{"formula": "AlTi8", "sg": "I4/mmm", "xc": "DFT-HSE06", "remark": "doubtful: it includes the strain energy of another functional's geometry", "E_form [eV per atom]": -0.07}
{"formula": "Sc5P4O", "sg": "I4", "xc": "DFT-HSE06", "remark": "doubtful: it includes the strain energy of another functional's geometry", "E_form [eV per atom]": -1.90}
{"formula": "ZnCoRhTi", "sg": "F-43m", "xc": "DFT-PBEsol", "E_form [eV per atom]": -0.56}
{"formula": "Bi4Sn4RbCs3", "sg": "Cm", "xc": "PET-OMat-S+D3(BJ) (machine-learned potential)", "E_form [eV per atom]": -0.27}
{"formula": "CuCo4Sc5", "sg": "P4/mmm", "xc": "SevenNet-l3i5 (machine-learned potential)", "E_form [eV per atom]": -0.39}
{"formula": "Al4N2PAs", "sg": "P3m1", "xc": "DFT-HSE06", "remark": "doubtful: it includes the strain energy of another functional's geometry", "E_form [eV per atom]": -0.68}
{"formula": "ZnBeS2", "sg": "Pmc21", "xc": "PET-OMAD-S (machine-learned potential)", "E_form [eV per atom]": -0.95}
{"formula": "Co2MgLi9O3", "sg": "P-3m1", "xc": "DFT-r2SCAN", "E_form [eV per atom]": -0.64}
{"formula": "Al4Co6NiCu", "sg": "I4/mmm", "xc": "DFT (LDA)", "remark": "doubtful: it includes the strain energy of another functional's geometry", "E_form [eV per atom]": -0.35}
{"formula": "In8P7N", "sg": "P3m1", "xc": "DFT-r2SCAN", "E_form [eV per atom]": -0.29}
{"formula": "MgSrO2", "sg": "P3121", "xc": "WC", "E_form [eV per atom]": -2.78}
{"formula": "AlHg2AgS4", "sg": "I-42m", "xc": "DFT-HSE06", "E_form [eV per atom]": -0.57}